First-principles data

HfGaAl [P4/nmm] was studied in DFT (PBEsol), where its volume equals 17.3 A^3/atom.
Within SevenNet-l3i5 (machine-learned potential), Rb2Sb2Al2O7 [P-3m1] is found to have a volume of 18.9 A^3/atom.
Ca4GeTe5 [I4, #79] was studied in PET-OMAD-S (machine-learned potential), where its volume equals 30.4 A^3/atom.
Within PET-OMat-S (machine-learned potential), ordered MgS0.6Se0.4 [Immm, #71] is found to have a volume of 19.0 A^3/atom.
Within DFT (PBEsol), In4AgLiSe6I2 [P1, #1] is found to have a volume of 29.8 A^3/atom.
Within DFT (PBEsol), Cu3Ba2Se2O2 [I4/mmm, #139] is found to have a volume of 17.8 A^3/atom.
ordered Ba0.5Sr0.5AgAuSnSe4 [P2, #3] was studied in DFT (PBEsol), where its volume equals 27.1 A^3/atom.
Within r2SCAN+D3(BJ), Au2ClF3 [C2, #5] is found to have a volume of 17.1 A^3/atom.
Within DFT (PBEsol), orthorhombic perovskite ScYO3 is found to have a volume of 12.1 A^3/atom.
AlScYLaO6 [R3, #146] was studied in DFT (PBEsol), where its volume equals 12.3 A^3/atom.
ordered Cd0.75Hg0.25S [Pm-3m, #221] was studied in r2SCAN+rVV10, where its volume equals 20.3 A^3/atom.
ordered InAs0.6Sb0.4 [C2/m, #12] was studied in DFT (PBEsol), where its volume equals 24.5 A^3/atom.
Within HSE06 hybrid DFT, MgCdZn4S2Se4 [P1] is found to have a volume of 23.4 A^3/atom.
Within r2SCAN meta-GGA, BaCuGa2 [Cmcm] is found to have a volume of 22.8 A^3/atom.
Within r2SCAN meta-GGA, Pd2GdSiGe [Cmcm, #63] is found to have a volume of 17.8 A^3/atom.
Within SevenNet-l3i5 (machine-learned potential), MoK2O2S2 [C2/c, #15] is found to have a volume of 24.9 A^3/atom.
Within HSE06 hybrid DFT, LaYO3 [P-6m2] is found to have a volume of 20.5 A^3/atom.
Within PET-MAD-S 1.6 (machine-learned potential), Ta2Hf2Mo3ZrC4N4 [C2/m, #12] is found to have a volume of 11.1 A^3/atom.
Within r2SCAN+D3(BJ), ordered Hf0.5Zr0.5Se2I2 [P1, #1] is found to have a volume of 32.2 A^3/atom.
Within PET-MAD-S 1.6 (machine-learned potential), ZrNi2Al5 [I4/mmm] is found to have a volume of 14.4 A^3/atom.
SnCoFe7Ta3 [R3m, #160] was studied in PET-OMat-S (machine-learned potential), where its volume equals 13.4 A^3/atom.
Within DFT (PBEsol), Al2AgNaSe4 [I-4, #82] is found to have a volume of 25.1 A^3/atom.
Zn4Ag3Rh [P4/mmm, #123] was studied in DFT (PBEsol), where its volume equals 14.6 A^3/atom.
Within SevenNet-l3i5 (machine-learned potential), BiSnIn3 [P2_1/m, #11] is found to have a volume of 29.3 A^3/atom.